Q: What does PBEsol on HSE06 geometries give for As on Si's site next to Cl on C's site in 4H-SiC (space group P63mc) (4H polytype, charge -1, spin 1/2, on the hexagonal site of C and the hexagonal site of Si, about C1 symmetry, nucleus: C with 4 Si at 1.84 to 1.89 Å, 1.84 Å from the atom with the most spin)?
A: The isotropic ¹³C hyperfine coupling constant is 24.0 MHz, the dipolar ¹³C hyperfine coupling constant T (A∥ = a_iso + 2T) is 2.01 MHz and the site spin magnetisation (Voronoi-cell integration) is 0.029 electrons.

Q: What does PBEsol ΔSCF on r2SCAN+rVV10 geometries give for an O atom (in Cl2MoO2; bonded to Mo, and to 2 Si of the surface) of reacted MoO2Cl2 (split into Cl2MoO (on O) and O (on Si)) on fully OH-functionalized Si(111), one OH per top-layer atom (surface coverage 0.87 nm⁻²) (remark: its lab check passed, but had no case like this; an idealized termination; other products may be lower)?
A: The O 1s BE (vs. E_vac of the adsorbate-free surface, one-point calibration to experiment) is 536.11 eV.